Computed values

When the (100) surface of TaW3B4 (Cm) is calculated with r²SCAN, the Ead (intact NH3, r2SCAN) is -1.10 eV.
We ran r²SCAN on CoCaSi2(0001) surface (R-3m) and found that its Ead (intact NH3, r2SCAN) is -0.78 eV.
We ran r²SCAN on Al12Ba3S20(100) surface (P21) and found that its Ead (intact NH3, r2SCAN) is -1.65 eV.
We ran r²SCAN on NiCoB2(210) surface (P21/m) and found that its Ead (intact NH3, r2SCAN) is -1.00 eV.
We ran r²SCAN on In2LaSrAs3(11-20) surface (P3m1) and found that its Ead (intact NH3, r2SCAN) is -0.94 eV.
We ran r²SCAN on Sn3Ba(10-10) surface (P63/mmc) and found that its Ead (intact NH3, r2SCAN) is -0.55 eV.
We ran r²SCAN on the (010) surface of TaB (Cmcm) and found that its Ead (intact NH3, r2SCAN) is -1.35 eV.
We ran r²SCAN on PbSr6GeO2(10-14) surface (R32) and found that its Ead (intact NH3, r2SCAN) is -0.68 eV.